Calculated properties

MoNb2Te4 (P21/m)
functional: r²SCAN+rVV10
ΔE_f: -0.4 eV per atom

Zr2Te5 (Cmcm)
functional: r²SCAN+rVV10
ΔE_f: -0.7 eV per atom

CaFeO3 (R-3c)
functional: r²SCAN+U
ΔE_f: -2.2 eV per atom

CoFe2VTa2Sb3 (P3m1)
functional: r2SCAN
ΔE_f: -0.2 eV per atom